First-principles data

At the SOGGA11 level, neutral interstitial Sc in Sc₂Mn₂CSi₂ [I4/mmm] (35-site supercell, all Δμ = 0 relative to the elemental phases) (remark: doubtful: it includes the strain energy of another functional's geometry) shows an energy of formation of 4.96 eV.
At the rVV10 level, a neutral S-on-Mo antisite in WMo₂SnS₈ [P6̄m2] (48-site supercell, all Δμ = 0 relative to the elemental phases) shows an energy of formation of 5.64 eV.